Calculated properties

crystal & system & functional & remark & result \\
\hline
SiClF3 adsorbed on Ni-terminated δ-Ni2Si(100) (axes b < a < c) & - & r²SCAN+rVV10//rev-vdW-DF2 & the same calculation in rev-vdW-DF2 missed its lab check & adsorption energy (negative if bound) -0.66 eV; formation energy (against HF(g), SiH4(g), HCl(g) and H2(g)) -5.63 eV \\
H_i defect in amorphous In-Ga oxide, cation ratio In:Ga = 1:2 & N = 180 atoms, sample 2 & HSE06 + transition-state theory with r²SCAN prefactors & a learned potential made the glass; the activation energy is too high, to judge by measurements & log10 of the defect's diffusivity in cm²/s (at 100 °C, Fermi level at the conduction band minimum, with trapping at charge -1) -18.3; log10 of the defect's diffusivity in cm²/s (at 200 °C, Fermi level at the conduction band minimum, with trapping at charge -1) -14.7; log10 of the defect's diffusivity in cm²/s (at 300 °C, Fermi level at the conduction band minimum, with trapping at charge -1) -12.4; log10 of the defect's diffusivity in cm²/s (at 400 °C, Fermi level at the conduction band minimum, with trapping at charge -1) -10.8 \\
beta-silicon nitride & O dopant on a N site (ON), N site in a shell of 3 Si, mean radius 1.74 Å, charge states -2 and -3 with net moments of 1 μB and 0 μB respectively, the -2 state being metastable & HISS & it has rearranged away from the named sites; one charge is never the lowest (negative U); this method missed its lab check & transition level above valence band (-2/-3) 4.17 eV; transition level below conduction band (-2/-3) 2.45 eV \\
Ru(0001) (clean surface) & C atom (bonded to 3 H and N; one of 8 alike) of intact adsorbed Ti(NMe2)4, surface concentration Γ = 0.99 nm⁻² & r²SCAN ΔSCF on r²SCAN+rVV10 geometries & its lab check passed, but had no case like this & core-level C 1s binding energy (from the Fermi level, calibrated to one measured line) 285.44 eV \\